Computed values

| crystal | system | theory | remark | energy relative to the polar orthorhombic Pca2_1 film [meV per formula unit] |
|---|---|---|---|---|
| Nd-doped tetragonal (P42/nmc) HfO2 with Nd on 6.25% of cation sites and compensating vacancies on 1.56% of O sites | lattice-matched to the polar phase's (001) plane under 0% biaxial strain, own minimum-energy orientation, cation disorder from a single Hf30Nd2O63 SQS | PBEsol | the same calculation in r2SCAN+rVV10 missed its lab check; the tetragonal cell is distorted, and is tetragonal only on average | 58.3 |